At the HSE06 level, Ca1 Ni1 Ru1 Si2 [I-4m2] shows a density of states within about 0.2 eV of the Fermi energy of 0.245 states/eV per atom, an arithmetic mean of the Voigt and Reuss shear moduli of 86.24 GPa, a VRH Young's modulus of 210.3 GPa, a single-crystal elastic constant C11 of 248.2 GPa, a single-crystal elastic constant C12 of 91.44 GPa and a single-crystal elastic constant C13 of 68.77 GPa.
According to PBEsol, La1 Na1 S1 Se1 [R3m] has a static εr of 14.
At the PET-OMat-S (machine-learned potential) level, As2 Sn2 Te5 [Cm] (at the lattice parameters of Sn2Sb2Te5) (remark: without LO-TO splitting) shows a top zone-centre optical mode of 161 cm^-1.
According to r2SCAN, Au1 In1 [P63/mmc] has a heat of formation of -0.3 eV per atom. As measured, Au1 In1 (phase not stated) has a formation enthalpy of -10.8 kcal/mol (298.15 K).